First-principles data

[HSE12] rubidium calcium trichloride (RbCaCl3) [P4/mbm, #127], (101) facet, film 4.4 angstroms in thickness: calculated band gap = 6.76 eV
[r2SCAN] L12 Ni3Fe, In_Ni defect, 1-in-24 replacement: cell parameter a = 3.546 Å, average bond length at the dopant site (12 nearest neighbors) = 2.594 Å, volumetric strain based on volume per atom = 2.730 %
[Stillinger-Weber (force field)] Cd4ZnS5 [I-4, #82]: GH = 37.93 GPa, E_Hill = 94.78 GPa, single-crystal elastic constant C11 = 110.2 GPa, single-crystal elastic constant C12 = 38.52 GPa, single-crystal elastic constant C13 = 41.26 GPa, single-crystal elastic constant C33 = 105.0 GPa
[r2SCAN+SOC] AuCu2 [I4/mmm, #139] (remark: doubtful: it includes the strain energy of another functional's geometry): ΔEf = -0.03 eV atom⁻¹